Calculated properties

RPBE predicts that the Ti4GeN2 (0 0 1) surface (Cmcm) (slab: large) has an adsorption energy of H by RPBE of -1.20 eV. RPBE predicts that the (110) surface of K2InBi (Pbcm) (remark: relaxed again to a c axis 9% longer than its try's) has an adsorption energy of H by RPBE of 0.07 eV, an adsorption energy of OH by RPBE of -0.74 eV and an adsorption energy of H less that of OH by RPBE of 0.81 eV. RPBE predicts that the G-phase Ti6Ni7Al16 (1 1 1) surface has an adsorption energy of H by RPBE of -1.245 eV. RPBE gives the InAl2As3 (0 1 0) surface (Cc) an adsorption energy of H by RPBE of 0.65 eV. RPBE gives the CuMg2InSe4 (0 1 0) surface (Cm) an adsorption energy of H by RPBE of 0.61 eV. RPBE predicts that the orthorhombic Sr2Ge (0 0 1) surface (Pnma) has an adsorption energy of H by RPBE of 0.02 eV. RPBE predicts that the SO2 (1 0 0) surface (Aea2) has an adsorption energy of H by RPBE of 0.23 eV. RPBE predicts that the ErMgNi (11-20) surface (P-62m) (slab: large) has an adsorption energy of H by RPBE of -0.694 eV, an adsorption energy of CO by RPBE of -2.20 eV and an adsorption energy of H less that of CO by RPBE of 1.51 eV. RPBE predicts that the HfTa5Nb6 (0 0 1) surface (Immm) has an adsorption energy of H by RPBE of -0.87 eV, an adsorption energy of OH by RPBE of -1.701 eV and an adsorption energy of H less that of OH by RPBE of 0.83 eV. RPBE gives the ZrTi2S (1 3 0) surface (Cmcm) an adsorption energy of H by RPBE of -1.05 eV, an adsorption energy of OH by RPBE of -2.036 eV and an adsorption energy of H less that of OH by RPBE of 0.99 eV. RPBE predicts that NdMg12 (I4/mmm) has an adsorption energy of H by RPBE of -0.40 eV. RPBE predicts that the Fe4Pt5 (3 0 1) surface (I4/mmm) has an adsorption energy of H by RPBE of -0.37 eV, an adsorption energy of S by RPBE of -1.54 eV and an adsorption energy of H less that of S by RPBE of 1.17 eV. RPBE gives the (0001) surface of HfTa3C2 (P-3m1) an adsorption energy of H by RPBE of -1.209 eV. RPBE gives Ti5InAl4 (P4/mmm) (remark: −0.74 eV and −0.37 eV on other faces) an adsorption energy of H by RPBE of -0.88 eV. RPBE gives the FeNi4Zn3 (0 0 1) surface (P4/mmm) an adsorption energy of H by RPBE of -0.251 eV, an adsorption energy of CO by RPBE of -1.22 eV and an adsorption energy of H less that of CO by RPBE of 0.97 eV. RPBE gives the L12 FePd3 (1 1 1) surface (Pm-3m) an adsorption energy of H by RPBE of -0.31 eV, an adsorption energy of N by RPBE of 0.80 eV and an adsorption energy of H less that of N by RPBE of -1.107 eV.